{"formula": "ordered Mg0.5Zn0.5SnO3", "sg": "R3, #146", "xc": "PBEsol", "calculated energy gap [eV]": 1.7}
{"formula": "Y2Se3", "sg": "P-3m1, #164", "case": "strained +1.5% in shear between [1-100] and [0001]", "xc": "HISS", "calculated energy gap [eV]": 2.1}
{"formula": "C10H8N6", "sg": "P21", "xc": "HSE06+D3", "calculated energy gap [eV]": 4.8}
{"formula": "ordered CdSn0.5Ge0.5S3", "sg": "R3, #146", "xc": "MS2", "calculated energy gap [eV]": 0.7}
{"formula": "ordered Mg0.4Zn0.6S0.4Se0.6", "sg": "Imm2, #44", "case": "+2% equibiaxial strain in (010)", "xc": "DD-r²SCANH+SOC", "calculated energy gap [eV]": 3.3}
{"formula": "ordered Cd0.4Zn0.6Te", "sg": "I-4m2, #119", "xc": "HSE06", "calculated energy gap [eV]": 1.8, "experiment": "Cd0.4Zn0.6Te (alloy, zincblende, F-43m): optical gap = 1.7 eV (film, direct, thermally evaporated, annealed at 400 C in Ar, UV-VIS-NIR spectroscopy)"}
{"formula": "Tl2O2ClBr", "sg": "Pmm2", "xc": "LDA", "calculated energy gap [eV]": 0.8}
{"formula": "Na2La2SbCl5", "sg": "I4/mmm, #139", "xc": "TASK", "calculated energy gap [eV]": 0.9}
{"formula": "open-framework Si (Si24)", "sg": "Cmcm, #63", "case": "strained +2.25% in shear between [010] and [100]", "xc": "B3PW91", "calculated energy gap [eV]": 1.5, "experiment": "unstrained Si (Si24, Cmcm): band gap = 1.35 eV (quasi-direct)"}
{"formula": "TiNbW2Al12", "sg": "Pmmm, #47", "case": "uniaxial [100] strain of +0.5%", "xc": "HSE03", "calculated energy gap [eV]": 0.0}
{"formula": "ordered Mg0.5Cd0.5GeO2", "sg": "Pmm2, #25", "xc": "B3PW91", "calculated energy gap [eV]": 1.5}
{"formula": "Ti4GaC2O", "sg": "P-6m2, #187", "xc": "HISS", "calculated energy gap [eV]": 0.0}